DFT results

free-standing (010)-cut slab of Pbca TiO$_2$ (brookite) containing 2 layers of metal atoms, indices in the a, b, c = 9.2, 5.4, 5.1 Å setting, adsorbate-free; LDA on r²SCAN+rVV10 geometries (remark: not checked against measurements; the film left that phase as it relaxed, and what it became depends on the search; these methods wrongly put other TiO2 phases below rutile); total energy minus that of the bulk rutile (P42/mnm) phase 692.7 meV per cation